baddeleyite (zirconium dioxide), point defect As_{O}, -1 charge state, on the oxygen site with 3 zirconium neighbors between 2.05 and 2.16 Å by r²SCAN => q_Bader(Zr) for one atom 5.0 Å from the defect center 2.65 e
HfZrO₄ (HZO) (#7), point defect Rh_{Hf}, polar orthorhombic phase, alternating Hf/Zr (001) layers, charge state -1 by r²SCAN => average net Bader charge of 2 zirconium atoms at a distance of 3.4 Å from the defect centre 2.67 e, q_Bader(Hf) for one atom 3.4 Å from the defect center 2.65 e, q_Bader(Zr) for one atom 3.6 Å from the defect center 2.66 e, q_Bader(Hf) for one atom 3.6 Å from the defect center 2.64 e, q_Bader(O) for one atom 3.7 Å from the defect center -1.32 e, q_Bader(Zr) for one atom 3.7 Å from the defect center 2.68 e